First-principles data

polar orthorhombic (Pca21) ZrO2 with Ta on 12.5% of the cation sites and compensating vacancies on 3.12% of the cation sites, stress-free, one quasi-random Zr27Ta4O64 cell, uniform polarization reversal with the polar and spacer layers swapping roles by HSE06 on r2SCAN+rVV10 geometries (remark: not checked against measurements) → switching barrier E_b 42.5 meV per formula unit